Computed values

r2SCAN+rVV10 predicts that Nb(NtBu)(NEt2)3 adsorbed on α-cristobalite SiO2(101) with 4.9 single silanols per nm² (associative (non-dissociative) adsorption at 0.61 nm⁻²) (remark: at best metastable, as a reacted form is lower in r2SCAN+rVV10) has a surface distortion energy of 0.33 eV, a deformation energy of the adsorbate of 0.27 eV, an adsorbate-slab interaction energy, excluding deformation energies of -1.81 eV and a nonlocal dispersion component of E_ads of -0.76 eV. r2SCAN+rVV10 gives SiCl4 adsorbed on Si(111) with monolayer OH termination of the top Si atoms (associative (non-dissociative) adsorption at 0.87 nm⁻²) (remark: an idealized termination) a surface distortion energy of 0.00 eV, a deformation energy of the adsorbate of 0.00 eV, an adsorbate-slab interaction energy, excluding deformation energies of -0.34 eV, a nonlocal dispersion component of E_ads of -0.22 eV, a change in zero-point energy upon adsorption of 0.01 eV and a maximum adsorbate vibrational wavenumber (harmonic approximation) of 613 1/cm. r2SCAN+rVV10 gives HBr on amorphous Al2O3 with fluorine at 7.2 per nm² (associative (non-dissociative) adsorption at 0.90 nm⁻²) (remark: one small patch, and a learned potential made the glass; the surface is metastable, as it has a lower form; a bond of the surface opens) a surface distortion energy of 0.52 eV, a deformation energy of the adsorbate of 0.06 eV, an adsorbate-slab interaction energy, excluding deformation energies of -1.22 eV, a nonlocal dispersion component of E_ads of -0.13 eV, a change in zero-point energy upon adsorption of 0.05 eV and a maximum adsorbate vibrational wavenumber (harmonic approximation) of 1849 1/cm.